Simulation summary

r²SCAN predicts that wz-Al0.75Sc0.25N containing compensating V_cation (2.08% of cation sites) and V_N (2.08% of N sites) (0 GPa, Al35Sc12N47 quasirandom supercell, single configuration, one polar domain) has an elastic stiffness coefficient c11 (Voigt notation) of 308 GPa, an elastic stiffness coefficient c12 (Voigt notation) of 142 GPa, an elastic stiffness coefficient c13 (Voigt notation) of 115 GPa, an elastic stiffness coefficient c33 (Voigt notation) of 211 GPa and an elastic stiffness coefficient c44 (Voigt notation) of 101 GPa.
PBEsol predicts that La-doped polar orthorhombic Hf0.75Zr0.25O2 (Pca2₁) with La on 6.25% of cation sites and charge-compensating vacancies on 1.56% of O sites (mechanically free, single Hf23Zr7La2O63 SQS, monodomain, long axis as 1, polarization as 3, sign of P taken from the fluorite reference) (remark: not checked against measurements) has an elastic stiffness coefficient c11 (Voigt notation) of 350 GPa, an elastic stiffness coefficient c22 (Voigt notation) of 358 GPa, an elastic stiffness coefficient c33 (Voigt notation) of 358 GPa, an elastic stiffness coefficient c23 (Voigt notation) of 123 GPa, an elastic stiffness coefficient c13 (Voigt notation) of 112 GPa and an elastic stiffness coefficient c12 (Voigt notation) of 139 GPa.
r2SCAN+rVV10 gives Lu-doped polar orthorhombic ZrO2 (Pca2₁) with Lu on 6.25% of cation sites and charge-compensating vacancies on 1.56% of O sites (Zr30Lu2O63 SQS (one configuration), (001) film, in-plane strain +2% biaxial, single domain, long axis labelled 1, polarization axis labelled 3 with its sense taken from the fluorite parent) (remark: not checked against measurements) an elastic stiffness coefficient c11 (Voigt notation) of 254 GPa, an elastic stiffness coefficient c22 (Voigt notation) of 350 GPa, an elastic stiffness coefficient c33 (Voigt notation) of 340 GPa, an elastic stiffness coefficient c23 (Voigt notation) of 108 GPa, an elastic stiffness coefficient c13 (Voigt notation) of 76 GPa and an elastic stiffness coefficient c12 (Voigt notation) of 79 GPa.
r²SCAN predicts that Gd-doped polar orthorhombic ZrO2 (Pca2₁) with Gd on 6.25% of cation sites and charge-compensating vacancies on 1.56% of O sites (Zr30Gd2O63 SQS (one configuration), (001) film, in-plane strain +3% biaxial, single domain, long axis labelled 1, polarization axis labelled 3 with its sense taken from the fluorite parent) (remark: not checked against measurements) has an elastic stiffness coefficient c11 (Voigt notation) of 119 GPa, an elastic stiffness coefficient c22 (Voigt notation) of 308 GPa, an elastic stiffness coefficient c33 (Voigt notation) of 324 GPa, an elastic stiffness coefficient c23 (Voigt notation) of 96 GPa, an elastic stiffness coefficient c13 (Voigt notation) of 39 GPa and an elastic stiffness coefficient c12 (Voigt notation) of 9 GPa.
LDA predicts that wurtzite-structure Al0.67Sc0.33N with 16.7% of its cation sites occupied by Y ((0001) monodomain film, in-plane biaxial strain -1%, a single quasi-random Al24Sc16Y8N48 configuration) (remark: not checked against measurements) has an elastic stiffness coefficient c11 (Voigt notation) of 260 GPa, an elastic stiffness coefficient c12 (Voigt notation) of 162 GPa, an elastic stiffness coefficient c13 (Voigt notation) of 139 GPa, an elastic stiffness coefficient c33 (Voigt notation) of 165 GPa and an elastic stiffness coefficient c44 (Voigt notation) of 90 GPa.
r²SCAN gives wurtzite-structure AlN with 33.3% of its cation sites occupied by Gd (0 GPa, Al32Gd16N48 quasirandom supercell, single configuration, one polar domain) (remark: not checked against measurements) an elastic stiffness coefficient c11 (Voigt notation) of 245 GPa, an elastic stiffness coefficient c12 (Voigt notation) of 124 GPa, an elastic stiffness coefficient c13 (Voigt notation) of 116 GPa, an elastic stiffness coefficient c33 (Voigt notation) of 237 GPa and an elastic stiffness coefficient c44 (Voigt notation) of 68 GPa.
HSE06 predicts that Pca2₁ Hf0.25Zr0.75O2 with 3.12% Ce on the cation sites (mechanically free, single Zr24Hf7CeO64 SQS, monodomain, long axis as 1, polarization as 3, sign of P taken from the fluorite reference) (remark: not checked against measurements) has an elastic stiffness coefficient c11 (Voigt notation) of 353 GPa, an elastic stiffness coefficient c22 (Voigt notation) of 405 GPa, an elastic stiffness coefficient c33 (Voigt notation) of 398 GPa, an elastic stiffness coefficient c23 (Voigt notation) of 132 GPa, an elastic stiffness coefficient c13 (Voigt notation) of 103 GPa and an elastic stiffness coefficient c12 (Voigt notation) of 137 GPa.
HSE06 gives wurtzite-structure Al0.67Sc0.33N with 4.17% of its cation sites occupied by Lu (0 GPa, Al30Sc16Lu2N48 quasirandom supercell, single configuration, one polar domain) (remark: not checked against measurements) an elastic stiffness coefficient c11 (Voigt notation) of 304 GPa, an elastic stiffness coefficient c12 (Voigt notation) of 150 GPa, an elastic stiffness coefficient c13 (Voigt notation) of 134 GPa, an elastic stiffness coefficient c33 (Voigt notation) of 194 GPa and an elastic stiffness coefficient c44 (Voigt notation) of 104 GPa.
LDA gives wurtzite-structure GaN containing 4.17 at.% zinc and 4.17 at.% germanium relative to total cations (0 GPa, Ga44Zn2Ge2N48 quasirandom supercell, single configuration, one polar domain) (remark: not checked against measurements) an elastic stiffness coefficient c11 (Voigt notation) of 362 GPa, an elastic stiffness coefficient c12 (Voigt notation) of 137 GPa, an elastic stiffness coefficient c13 (Voigt notation) of 100 GPa, an elastic stiffness coefficient c33 (Voigt notation) of 405 GPa and an elastic stiffness coefficient c44 (Voigt notation) of 95 GPa.
PBEsol gives HfO2 (polar orthorhombic, Pca2_1) co-doped with Gd on 6.25% and Si on 3.12% of cation sites, with charge-compensating vacancies on 1.56% of the O sublattice (mechanically free, single Hf29Gd2SiO63 SQS, monodomain, long axis as 1, polarization as 3, sign of P taken from the fluorite reference) (remark: not checked against measurements) an elastic stiffness coefficient c11 (Voigt notation) of 337 GPa, an elastic stiffness coefficient c22 (Voigt notation) of 363 GPa, an elastic stiffness coefficient c33 (Voigt notation) of 371 GPa, an elastic stiffness coefficient c23 (Voigt notation) of 125 GPa, an elastic stiffness coefficient c13 (Voigt notation) of 115 GPa and an elastic stiffness coefficient c12 (Voigt notation) of 133 GPa.
PBEsol predicts that wurtzite-structure AlN with 33.3% of its cation sites occupied by La ((0001) monodomain film, in-plane biaxial strain +3%, a single quasi-random Al32La16N48 configuration) (remark: not checked against measurements) has an elastic stiffness coefficient c11 (Voigt notation) of 157 GPa, an elastic stiffness coefficient c12 (Voigt notation) of 86 GPa, an elastic stiffness coefficient c13 (Voigt notation) of 94 GPa, an elastic stiffness coefficient c33 (Voigt notation) of 207 GPa and an elastic stiffness coefficient c44 (Voigt notation) of 50 GPa.
r2SCAN+rVV10 predicts that polar o-HfO2 (Pca21) with 12.5% Y on the cation sublattice in adjacent-site clusters and 3.12% compensating vacancies on the O sublattice (zero stress, Hf28Y4O62 supercell, single domain, axis 1 ∥ long axis, axis 3 ∥ P (fluorite reference)) (remark: not checked against measurements) has an elastic stiffness coefficient c11 (Voigt notation) of 345 GPa, an elastic stiffness coefficient c22 (Voigt notation) of 406 GPa, an elastic stiffness coefficient c33 (Voigt notation) of 400 GPa, an elastic stiffness coefficient c23 (Voigt notation) of 142 GPa, an elastic stiffness coefficient c13 (Voigt notation) of 109 GPa and an elastic stiffness coefficient c12 (Voigt notation) of 151 GPa.